{"formula": "Ga4AlAs3N2", "sg": "C2, monoclinic", "case": "at 12 gigapascals", "xc": "HSE06", "theoretical smallest direct gap [eV]": 1.639}
{"formula": "W2Mo2S7Se", "sg": "P3m1", "case": "+1.5% biaxial strain in the (0001) plane", "xc": "HSE06+D3(BJ)", "theoretical smallest direct gap [eV]": 1.623, "energy relative to the unstrained cell [meV/atom]": 7.612, "mean in-plane stress, positive in tension [GPa]": 4.679}
{"formula": "VRuBi", "sg": "F-43m, cubic", "xc": "HSE06", "theoretical smallest direct gap [eV]": 1.640}
{"formula": "chalcopyrite ZnGeAs2", "sg": "I-42d", "case": "+1.2% biaxial strain in the (110) plane", "experimental value": "unstrained ZnGeAs2 (chalcopyrite, I-42d): band gap 1.15 eV (at Γ)", "xc": "HSE06", "theoretical smallest direct gap [eV]": 0.872, "energy relative to the unstrained cell [meV/atom]": 3.018, "mean in-plane stress, positive in tension [GPa]": 1.745}
{"formula": "cristobalite-type AlPO4", "sg": "I-4", "case": "-2% biaxial strain in the (001) plane", "xc": "MS-PBEl", "theoretical smallest direct gap [eV]": 6.425}
{"formula": "CsCu2RhCl6", "sg": "R-3, rhombohedral", "case": "at 6 gigapascals", "xc": "r2SCAN", "theoretical smallest direct gap [eV]": 0.795}
{"formula": "Ca2TlIO6", "sg": "R3", "xc": "HSE06", "theoretical smallest direct gap [eV]": 3.739}
{"formula": "SnBrI3", "sg": "P21", "case": "at 2 GPa", "xc": "HSE06+D3(BJ)", "remark": "doubtful", "theoretical smallest direct gap [eV]": 2.357}